Experiment gives AgSbTe2 (Fm-3m) a formation enthalpy of -44.5 kJ/mol (298 K, EMF). At the MACE-MPA-0 (machine-learned potential) level, rhombohedral AgSbTe₂ shows a formation energy per atom of -0.12 eV per atom.
At the SevenNet-l3i5 (machine-learned potential) level, Mo₄Al₂CN (P3̄m1) shows a formation energy per atom of -0.26 eV per atom.
According to SevenNet-l3i5 (machine-learned potential), Zr₃Ti₃In₂C₂ (P4mm) has a formation energy per atom of -0.57 eV per atom.
According to SevenNet-0 (machine-learned potential), CrMoC₂ (R3̄m) has a formation energy per atom of 0.07 eV per atom.
According to DFT-LDA, SrWO3 (Pm-3m) (remark: doubtful: it includes the strain energy of another functional's geometry) has a formation energy per atom of -2.78 eV per atom.
At the GGA-PBEsol level, W₅MoN₆ (P6̄m2) (remark: doubtful: it includes the strain energy of another functional's geometry) shows a formation energy per atom of -0.32 eV per atom.
According to GGA-PBEsol, ZrNiSi₄ (R3̄m) has a formation energy per atom of -0.49 eV per atom.
At the PW91 level, HfTi₂N₃ (P3̄m1) (remark: doubtful: it includes the strain energy of another functional's geometry) shows a formation energy per atom of -1.75 eV per atom.
At the revPBE level, PdPt3Ge2Si2 (Pm) shows a formation energy per atom of -0.50 eV per atom.
At the DFT-LDA level, Ag₆InAu (P4/mmm) shows a formation energy per atom of -0.05 eV per atom.
At the GGA-PBEsol level, Ca2MnZnO6 (P4/mmm) shows a formation energy per atom of -1.94 eV per atom.
According to vdW-DF, Li₂Mn₃TaO₈ (C2/m) has a formation energy per atom of -2.39 eV per atom.
According to GGA-PBEsol, AuGaBi2 (P4/mmm) has a formation energy per atom of 0.08 eV per atom.
According to SevenNet-l3i5 (machine-learned potential), GeSn3O4 (P4mm) (remark: doubtful: it includes the strain energy of another functional's geometry) has a formation energy per atom of -1.18 eV per atom.
According to GGA-PBE, Zn₂SeTe (P2) (remark: doubtful: it includes the strain energy of another functional's geometry) has a formation energy per atom of -0.46 eV per atom.
At the GGA-PBE level, BaSrHf2O6 (Fm-3m) (remark: doubtful: it includes the strain energy of another functional's geometry) shows a formation energy per atom of -3.37 eV per atom.
At the PET-OMAD-S (machine-learned potential) level, TaNbN2 (Pm) shows a formation energy per atom of -1.30 eV per atom.
According to PET-OMat-S (machine-learned potential), Pb3CdTe4 (R-3m) has a formation energy per atom of -0.38 eV per atom.
At the rev-vdW-DF2 level, Cd₂SeTe (C2/m) shows a formation energy per atom of -0.28 eV per atom.
According to PET-OMAD-S (machine-learned potential), Cd₃Zn₃S₄Se₂ (P3m1) has a formation energy per atom of -0.66 eV per atom.
At the PBE+D3(BJ) level, NbSnSe₄ (P3̄m1) shows a formation energy per atom of -0.54 eV per atom.
According to GGA-PBEsol, Pb₂ZrNbO₆ (P4mm) has a formation energy per atom of -2.31 eV per atom.
As measured, Ge2Sb2Te5 (layered tetradymite-like, P-3m1) has a formation enthalpy of -96.16 kJ/mol, or -0.1107 eV/atom (298 K, silver-saturated, extrapolated from 455-505 K, EMF of galvanic cells). At the r2SCAN+rVV10 level, Ge₂Sb₂Te₅ (R3m) (remark: doubtful: it includes the strain energy of another functional's geometry) shows a formation energy per atom of -0.08 eV per atom.
At the GGA-PBE level, shandite (Ni₃Pb₂S₂) (remark: doubtful: it includes the strain energy of another functional's geometry) shows a formation energy per atom of -0.31 eV per atom.